Within HSE06+D3, PbO2 (P-3m1) is found to have a ΔEf of -0.64 eV/atom. Experiment gives PbO2 (tetragonal, P42/mnm) a formation enthalpy of -0.957 eV/atom.

Within r²SCAN, AlEuHRh (P4/nmm, No. 129) is found to have a ΔEf of -0.66 eV/atom.

Within r²SCAN, AlO4RbSi (P6_3, No. 173) is found to have a ΔEf of -3.02 eV/atom.

Al3La4Zn (Amm2, No. 38) was studied in r²SCAN, where its ΔEf equals -0.36 eV/atom.

Be3K2S4 (C222, No. 21) was studied in PBE, where its ΔEf equals -1.11 eV/atom.

Cu2HgSiS4 (Pmn21) was studied in r2SCAN+rVV10, where its ΔEf equals -0.50 eV/atom.

BeCa2N4W (C2, No. 5) was studied in r2SCAN+rVV10, where its ΔEf equals -1.13 eV/atom.

B2F11Na5 (P3, No. 143) was studied in r²SCAN, where its ΔEf equals -3.00 eV/atom.

Be3FeTc2 (P6_3/mmc, No. 194) was studied in r²SCAN, where its ΔEf equals -0.27 eV/atom.

Within r²SCAN, Cu5LuS4 (P2_1/m, No. 11) is found to have a ΔEf of -0.70 eV/atom.

Within r2SCAN+U, NaMn2O4 (C2/m) is found to have a ΔEf of -1.85 eV/atom.

Within r²SCAN, BeNiTh (Pnma, No. 62) is found to have a ΔEf of -0.23 eV/atom.

HfRuTe (F-43m) was studied in PBE, where its ΔEf equals -0.60 eV/atom.

LiRu2Ta (Fm-3m, No. 225) was studied in r²SCAN, where its ΔEf equals -0.21 eV/atom.

rutile manganese(II) fluoride was studied in r2SCAN+rVV10, where its ΔEf equals -2.91 eV/atom. In the lab, it shows a formation enthalpy of -803 kJ/mol (298 K).

Within r²SCAN, CsKGeF6 (P63mc) is found to have a ΔEf of -3.00 eV/atom.

H6Mg2Ru (Fm-3m, No. 225) was studied in r2SCAN+rVV10, where its ΔEf equals -0.41 eV/atom.

AsFeMn (P-62m, No. 189) was studied in PBE, where its ΔEf equals -0.18 eV/atom.

Within HSE06, Na3NbSe4 (P-43m, No. 215) is found to have a ΔEf of -1.08 eV/atom.

Within r2SCAN+U, GeNa2O5V (P4/nmm, No. 129) is found to have a ΔEf of -2.21 eV/atom.

Within r²SCAN, Be3ZrN3 (P-6m2) is found to have a ΔEf of -1.27 eV/atom.

Within PBE0, TlLu(CO3)2 (P321) is found to have a ΔEf of -1.96 eV/atom.

Within r²SCAN, Ga4Pt3Sn3 (Im-3m, No. 229) is found to have a ΔEf of -0.37 eV/atom.

Within r²SCAN, NO2OsSr (P2/m, No. 10) is found to have a ΔEf of -1.51 eV/atom.

LiSnYb (P6_3/mmc, No. 194) was studied in r²SCAN, where its ΔEf equals -0.62 eV/atom.

NpPd2Sb2 (I4/mmm, No. 139) was studied in PBE, where its ΔEf equals -0.37 eV/atom.

IORb3 (Pm-3m, No. 221) was studied in r2SCAN+rVV10, where its ΔEf equals -1.39 eV/atom.

F9Li7V (Cm, No. 8) was studied in r2SCAN+U, where its ΔEf equals -3.10 eV/atom.

CsFrSe2 (I-4m2, No. 119) was studied in r²SCAN, where its ΔEf equals -0.96 eV/atom.

Au4In3Sn5 (P-4m2, No. 115) was studied in r²SCAN, where its ΔEf equals -0.15 eV/atom.

Within HSEsol, RbCdSb (P-6m2) is found to have a ΔEf of -0.43 eV/atom.

Within r²SCAN, Na2PtHgBi2 (Pmc21) (no spin) is found to have a ΔEf of -0.32 eV/atom.